| crystal | symmetry | theory | electronic DOS in a window of about ±0.4 eV centered on the Fermi energy [states/eV per atom] |
|---|---|---|---|
| NbP4 | C2/c | r2SCAN | 0.398 |
| BaIrIn4 | Pmma | vdW-DF3-opt1 | 0.369 |